DFT results

We ran vdW-DF-cx on CdHg2Zn2Se5 (I-4m2) and found that its mean atomic volume is 26 Å³ per atom.

When rhombohedral Mg6CdO7 (R-3m, rhombohedral) is calculated with PET-MAD-S 1.6 (machine-learned potential), the minimum optical phonon frequency ω_min at the Γ point (imaginary modes negative) is 81.03 cm^-1, the average κ_L at 300 K is 12.19 W/m-K, the phonon thermal conductivity perpendicular to the c-axis at 300 K is 16.34 W/m-K, the κ_ph ∥ c at 300 K is 3.893 W/m-K and the isotopically pure lattice thermal conductivity κ_pure at 300 K, averaged over x, y and z is 12.93 W/m-K.

When tetragonal SrLu2S2H4 (I4/mmm, tetragonal) (uniaxial strain ε = -0.5% along [100]) is calculated with AM05, the mean atomic volume is 14 Å³ per atom.

We ran PBEsol on Cd2Mg3ZnSe6 (P1) and found that its formation energy per atom is -0.9 eV/atom.